## Cu2TiSnO6 (No. 146)
SevenNet-0 (machine-learned potential) results
minimum optical phonon frequency ω_min at the Γ point (imaginary modes negative): 68.68 cm-1

## GeSi13 (Cm)
MACE-MPA-0 (machine-learned potential) results
minimum optical phonon frequency ω_min at the Γ point (imaginary modes negative): 99.29 cm-1

## In3GaNAs3 (No. 25)
WC results
minimum optical phonon frequency ω_min at the Γ point (imaginary modes negative): 18.79 cm-1

## Au2BC2 (I4/mmm)
SevenNet-l3i5 (machine-learned potential) results
minimum optical phonon frequency ω_min at the Γ point (imaginary modes negative): 25.96 cm-1